Calculations on Ta₂Mo₂C₃ [C2/m, No. 12] with DFT (r2SCAN) yield a closest atom–atom distance of 2.112 Å.
With DFT (r2SCAN), we obtain for the (11-20) surface plane of SrAuP [P-6m2, No. 187] (thickness t = 6.4 Å) an ionisation energy of 3.85 eV.
With DFT (PBEsol), we obtain for Ti₂HfIr₂CoGa₂ [P-4m2, No. 115] a near-Fermi-level density of states (DOS, window half-width ≈ 0.4 eV) of 0.728 states/eV per atom.
With DFT (r2SCAN), we obtain for the point defect Sn_As (site 2 of 2) in Ca₈As₅S [I-4, No. 82] (substituted fraction x = 1/10) a lattice parameter along the a axis of 8.885 Å, a c-axis length of 9.142 Å and a relative change in mean atomic volume of 3.061 %.
Calculations on a vanadium dopant on a Se site in MgSeO₄ (magnesium selenate) [I-4, No. 82] (substituted fraction x = 1/8) with hybrid DFT (HSE06) yield a net spin magnetic moment per cell of 1 Bohr magnetons and a max. atomic spin moment m_s of 0.265 Bohr magnetons.
Calculations on the point defect Sn_Si (site 3 of 3) in Y₂Ir₃PtSi₄ [C222, No. 21] (substituted fraction x = 1/12) with hybrid DFT (HSE06) yield a substitutional energy of 1.50 eV.
Calculations on the point defect Ag_Ni in Ni₂AuSn₄ [R-3m, No. 166] (substituted fraction x = 1/8) with AM05 (remark: doubtful: it includes the strain energy of another functional's geometry) yield a substitutional energy of 1.07 eV.
With DFT (PBEsol), we obtain for the point defect I_Br in a sheet of C₃NH₅Br (substituted fraction x = 1/4) (remark: doubtful) an electron affinity of 3.03 eV.